| Formula | Space group | Case | Functional | Remark | Apparent charge-carrier density from the modulus of the mean Hall constant at 295 K [×10²² cm⁻³] | Hall mobility per nm of mean free path at 295 K [cm² V⁻¹ s⁻¹] |
|---|---|---|---|---|---|---|
| Tl11Cd2Rb5 | Amm2, no. 38 | r2SCAN structure, axes a < c < b | PBEsol + Boltzmann transport with a constant mean free path | the same calculation in r2SCAN missed its lab check; may not be converged; so anisotropic that a polycrystal's value can lie far from the mean | 0.315 | 3.41 |
| Sn2Cu2Sr | C2/m, no. 12 | r2SCAN structure, axes b < c < a | PBEsol + Boltzmann transport with a constant mean free path | the same calculation in r2SCAN missed its lab check | 2.79 | 1.46 |
| In4IrSr | Pmma, no. 51 | r2SCAN structure, axes b < c < a | r2SCAN + Boltzmann transport with a constant mean free path | this method missed its lab check | 0.787 | 2.62 |
| RuLaGe | P4/nmm, no. 129 | r2SCAN structure | r2SCAN + Boltzmann transport with a constant mean free path | this method missed its lab check | 3.66 | 1.06 |
| CrB-type nickel monoboride | - | r2SCAN structure, axes a < c < b | PBEsol + Boltzmann transport with a constant mean free path | the same calculation in r2SCAN missed its lab check | 3.93 | 1.44 |
| GaZr2 | I4/mcm, no. 140 | r2SCAN structure | r2SCAN with spin–orbit coupling + Boltzmann transport with a constant mean free path | the same calculation in r2SCAN missed its lab check | 3.67 | 1.37 |
| Cu4Y3Ge4 | Immm, no. 71 | r2SCAN structure, axes a < b < c | r2SCAN + Boltzmann transport with a constant mean free path | this method missed its lab check; so anisotropic that a polycrystal's value can lie far from the mean | 0.727 | 2.82 |
| D022 Ni3Ta | - | r2SCAN structure | HSE06 + Boltzmann transport with a constant mean free path | the same calculation in r2SCAN missed its lab check | 7.21 | 0.645 |
| AgYSb2 | P4/nmm, no. 129 | r2SCAN structure | r2SCAN with spin–orbit coupling + Boltzmann transport with a constant mean free path | the same calculation in r2SCAN missed its lab check; may not be converged; so anisotropic that a polycrystal's value can lie far from the mean | 0.504 | 4.41 |
| Cu4RbSe3 | P4/mmm, no. 123 | r2SCAN structure | r2SCAN with spin–orbit coupling + Boltzmann transport with a constant mean free path | the same calculation in r2SCAN missed its lab check; so anisotropic that a polycrystal's value can lie far from the mean | 0.514 | 3.61 |
| hexagonal Laves phase Be2Re | - | r2SCAN structure | LAK + Boltzmann transport with a constant mean free path | the same calculation in r2SCAN missed its lab check | 11.4 | 0.575 |
| LuOs2Si2 | I4/mmm | r2SCAN structure | r2SCAN with spin–orbit coupling + Boltzmann transport with a constant mean free path | the same calculation in r2SCAN missed its lab check | 3.72 | 1.33 |